| crystal | space group | system | functional | volume per atom [Å³/atom] |
|---|---|---|---|---|
| MgCu2Zn3O6 | R3 | - | SevenNet-l3i5 (machine-learned potential) | 12.2 |
| Ta2Nb3N5 | R-3m | at 10 GPa | r²SCAN | 10.4 |